compound	symmetry	system	method	remark	distance from the Na atom to its nearest neighbour, N (charge +3) [Å]	displacement of the Na atom from the lattice site (charge +3) [Å]	distance from the Na atom to its nearest neighbour, N (charge 0) [Å]	displacement of the Na atom from the lattice site (charge 0) [Å]	distance from the Na atom to its nearest neighbour, N (charge -1) [Å]	displacement of the Na atom from the lattice site (charge -1) [Å]
α-Si<sub>3</sub>N<sub>4</sub>	P31c, no. 159	Na<sub>Si</sub>, on the 6c site with 4 N neighbours at a mean 1.74 Å	DD-RSH-CAM	this charge state isn't settled	2.32	2.79	2.27	2.08	2.23	1.92